PBEsol on r2SCAN+rVV10 geometries run on free-standing HfO2 slab (parent phase: tetragonal P42/nmc, orientation: (110), cation layers: 6), indexed on a 3.6 × 3.6 × 5.2 Å cell, with 3 H2O taken up on each face per 26 Å² cell (remark: not checked against measurements; some molecules are loosely bound and turn easily; sensitive to the arrangement of H) finished: abs(E_vac(top face) − E_vac(bottom face)) = 0.01 eV
r2SCAN on r2SCAN+rVV10 geometries run on free-standing (010) slab of polar orthorhombic (Pca21) ZrO2 with 4 cation layers, polar axis c, with 2 H2O taken up on each face per 27 Å² cell (remark: not checked against measurements; it may have no barrier to the lower form; sensitive to the arrangement of H; only metastable) finished: abs(E_vac(top face) − E_vac(bottom face)) = 0.00 eV
LDA on r2SCAN+rVV10 geometries run on free-standing Hf0.5Zr0.5O2 slab (parent phase: tetragonal P42/nmc, orientation: (110), cation layers: 6), indexed on a 3.6 × 3.6 × 5.2 Å cell, Hf and Zr in alternate planes, with 2 H2O taken up on each face per 26 Å² cell (remark: not checked against measurements; it may have no barrier to the lower form; sensitive to the arrangement of H; only metastable) finished: abs(E_vac(top face) − E_vac(bottom face)) = 0.01 eV